DFT results

Crystal  Space group  Case  Theory  Theoretical band-gap energy [eV]
In2Ga4ScAlSe12  P1  +1.5% biaxial strain in the (010) plane, other dimensions held  PBEsol0  1.80
TiWAl2  Cmmm  -  WC  0.00
orthorhombic Ni5AuSn2  Amm2  -3% uniaxial strain along [010]  PBEsol  0.00
V3O2F4  Pmn21  on the lattice of Mn3O2F4  RPBE  0.25
LaY2GaO6  P3m1  -  PBE  1.91
K4Cl3Br  R-3m  -  HSE06  5.91
orthorhombic Ga3P2N  Cmc2_1  +2.4% uniaxial strain along [001]  GLLB-SC  2.51
rhombohedral Cr2AlNbSe6  R3  -0.75% biaxial strain in the (0001) plane  PBEsol  0.00